crystal	space group	case	functional	remark	conduction-band effective mass [m_e]
C6H20Cl2N2O10	No. 15	pressurized to 1.5 GPa	rVV10	-	1.25
tetragonal CaTiO3	I4/mcm	+1.5% uniaxial strain along [110], other dimensions held	SOGGA11	doubtful	0.84
MgCd3Zn2S6 (magnesium cadmium zinc sulfide)	No. 156	-	HSE06	-	0.21
ordered Sn0.25Ge0.75Se0.75Te0.25	No. 6	-1.2% biaxial strain parallel to (001)	r2SCAN+rVV10	-	0.23